Computed values

Cr3SeI6Br (space group P3m1); r2SCAN+U+rVV10; effective density of valence states at 300 K 1.5e+20 per cm³; distance to the next valence band of its spin 0.00 eV; distance to the valence top of the other spin 0.09 eV
cerium molybdenum oxide (Ce4MoO10) (space group R-3m); r2SCAN+U; effective density of valence states at 300 K 3.7e+20 per cm³; distance to the next valence band of its spin 0.50 eV; distance to the valence top of the other spin 1.04 eV
potassium actinium plutonium sulfide (K2AcPuS4) (space group P2/m); r2SCAN+rVV10; effective density of valence states at 300 K 1.4e+20 per cm³; distance to the next valence band of its spin 0.00 eV; distance to the valence top of the other spin 1.58 eV
actinium cobalt manganese oxide (Ac2CoMnO6) (space group Fm-3m); r2SCAN+U; effective density of valence states at 300 K 1.2e+20 per cm³; distance to the next valence band of its spin 0.00 eV; distance to the valence top of the other spin 0.17 eV
cesium manganese chloride (Cs2MnCl5) (space group I4mm); r2SCAN+U+rVV10; effective density of valence states at 300 K 3.8e+19 per cm³; distance to the next valence band of its spin 0.53 eV; distance to the valence top of the other spin 0.64 eV
thallium iron palladium bromide (TlFe2PdBr8) (space group Cm); r2SCAN+U+rVV10; effective density of valence states at 300 K 9.2e+19 per cm³; distance to the next valence band of its spin 0.20 eV; distance to the valence top of the other spin 0.51 eV
actinium copper cobalt oxide (Ac2CuCoO6) (space group C2/m); r2SCAN+U; effective density of valence states at 300 K 5.3e+19 per cm³; distance to the next valence band of its spin 0.06 eV; distance to the valence top of the other spin 0.14 eV
Cr(SeO3)2 (space group P21/c); r2SCAN+U; effective density of valence states at 300 K 2.9e+20 per cm³; distance to the next valence band of its spin 0.00 eV; distance to the valence top of the other spin 0.58 eV